First-principles data

Compound, System, Method, Remark, Quadrupole coupling C_Q of ¹⁷O [MHz]
amorphous InGaZnO4 (cooled at 3 K/ps), "O atom (bonded to 2 In and 1 Ga; 3.09 Å from the defect) at interstitial H (charge +1; as a hydroxyl; nearest metals Zn at 2.6 Å, Ga at 2.6 Å, Zn at 2.7 Å, In at 2.8 Å and In at 3.2 Å)", HSE06 on r2SCAN geometries, such values missed their lab check; a learned potential made the glass; includes a lasting rearrangement of the glass, 5.03